We ran r2SCAN meta-GGA on Y4Ir2Ag in R-3m and found that its zz component of the Ir electric-field-gradient tensor in its principal axis system is 2.24 ×10²¹ V/m², its asymmetry parameter of the electric field gradient at Ir is 0.00, its abs(CQ) for Ir is 44.2 MHz and its highest Ir NQR frequency is 22.1 MHz.